Calculated properties

## methylated amorphous SiO2 (a model of SiOCH), with 2.8 Si-CH3 and 1.4 OH per nm², reaction [C8H18O3P]* + Ru(tmm)(CO)3 → [C8H18O3P]Ru(tmm)(CO)2* + CO (Ru(tmm)(CO)3 = tricarbonyl(trimethylenemethane)ruthenium) at a full inhibitor layer of octylphosphonic acid (bound by OctPO3H2 + OH* → PC8H18O3* + H2O; 0.7 per nm²), 1.45 nm² cell
HSE06-D3(BJ)//r²SCAN+rVV10 results
remark: not checked against measurements; an unconfirmed saddle; one patch of a glass that a learned potential made; the slab may have a lower form
transition-state energy (relative to the separated reactants): 1.32 eV
activation barrier (from the adsorbed state): 2.04 eV